1. H_i point defect near the interface of a-Al2O3 on a-InGa3Zn2O8, 1.9 Å from interface 1 in a-Al2O3, bonded to 1 O for q = +1 and to 1 Ga for q = -1: HISS (remark: one site in one model; a metastable level in HSE06; the H stays a proton, with its electrons on the stack's own atoms; its depth differs with its charge; the same calculation in HSE06 missed its lab check) transition level above valence band of amorphous InGa3Zn2O8 (0/-1) 3.65 eV